[rev-vdW-DF2] adsorbed tungsten cluster of 3 atoms on single-layer MoTe₂, adsorption only, no surface reaction (remark: the same calculation in r2SCAN+rVV10 missed its lab check; the flat form isn't level): energy of the heaped or upright form less the flat-lying form = 0.08 eV